Simulation summary

amorphous gallium zinc oxide with an atomic Ga:Zn ratio of 2:1, Ga atom (with a share of the trapped electrons; neighbours O at 1.84, 1.86 and 2.03 Å; nearest metal Ga at 2.37 Å; 1.58 Å from the defect) at an O vacancy (charge 0; the missing O was bonded to 3 Ga; nearest metals Ga at 1.6 Å, Ga at 1.7 Å, Zn at 3.4 Å, Zn at 3.4 Å and Ga at 3.5 Å) by HSE06 on r2SCAN geometries (remark: such values missed their lab check; a learned potential made the glass; includes a lasting rearrangement of the glass) -> ⁷¹Ga QCC (C_Q) 32.4 MHz, quadrupole asymmetry parameter η 0.80